{"formula": "polar orthorhombic (Pca21) HfO2 with Ce on 6.25% of the cation sites", "case": "(001) thin film under +1% epitaxial strain, equal biaxial, one Hf30Ce2O64 SQS supercell, single-domain, Cartesian 1 along the longest lattice vector of the polar cell, 3 along +P with fluorite as the zero of polarization", "xc": "r²SCAN+rVV10", "remark": "not checked against measurements", "effective piezoelectric coefficient d33,f of a clamped film along the film normal [pm/V]": -4.75}
{"formula": "polar orthorhombic (Pca21) HfO2", "case": "single-domain (101) epitaxial film at -2% in-plane biaxial strain, 1 ∥ long axis, 3 ∥ polarization defined relative to the fluorite phase", "xc": "DFT-LDA", "remark": "not checked against measurements", "effective piezoelectric coefficient d33,f of a clamped film along the film normal [pm/V]": -4.19}
{"formula": "w-AlN:Lu with Lu at 33.3% of cation sites", "case": "(0001) growth plane, +2% biaxial strain, one quasi-random Al32Lu16N48 simulation cell, free of domain walls", "xc": "r2SCAN meta-GGA", "remark": "the same calculation in r2SCAN+rVV10 missed its lab check", "effective piezoelectric coefficient d33,f of a clamped film along the film normal [pm/V]": 13.21}
{"formula": "Pca2₁ ZrO2 with 3.12% Mg on cation sites, compensated by vacancies on 1.56% of O sites", "case": "(001) thin film under -2% epitaxial strain, equal biaxial, one Zr31MgO63 SQS supercell, single-domain, Cartesian 1 along the longest lattice vector of the polar cell, 3 along +P with fluorite as the zero of polarization", "xc": "r²SCAN+rVV10", "remark": "not checked against measurements; functionals disagree widely", "effective piezoelectric coefficient d33,f of a clamped film along the film normal [pm/V]": -1.82}
{"formula": "wurtzite-structure GaN containing 8.33 at.% magnesium and 8.33 at.% silicon relative to total cations", "case": "(0001) growth plane, 0% biaxial strain, one quasi-random Ga40Mg4Si4N48 simulation cell, free of domain walls", "xc": "DFT (PBEsol)", "remark": "the same calculation in r2SCAN+rVV10 missed its lab check", "effective piezoelectric coefficient d33,f of a clamped film along the film normal [pm/V]": 2.18}
{"formula": "wurtzite GaN with Lu on 8.33% of the cation sites", "case": "(0001) film at -3% biaxial strain, one quasi-random Ga44Lu4N48 cell, single domain", "xc": "r2SCAN meta-GGA", "remark": "the same calculation in r2SCAN+rVV10 missed its lab check", "effective piezoelectric coefficient d33,f of a clamped film along the film normal [pm/V]": 1.09}
{"formula": "polar orthorhombic (Pca21) HfO2 with uncompensated vacancies on 1.56% of the O sites", "case": "(111) film at 0% biaxial strain, Hf32O63 cell, single domain, axis 1 the long one and 3 along the polarization as counted from fluorite", "xc": "DFT-LDA", "remark": "not checked against measurements", "effective piezoelectric coefficient d33,f of a clamped film along the film normal [pm/V]": -1.36}
{"formula": "Pca2₁ Hf0.5Zr0.5O2 with 3.12% Ba on cation sites, compensated by vacancies on 1.56% of O sites", "case": "(111) thin film under -3% epitaxial strain, equal biaxial, one Zr16Hf15BaO63 SQS supercell, single-domain, Cartesian 1 along the longest lattice vector of the polar cell, 3 along +P with fluorite as the zero of polarization", "xc": "DFT (PBEsol)", "remark": "not checked against measurements", "effective piezoelectric coefficient d33,f of a clamped film along the film normal [pm/V]": -5.06}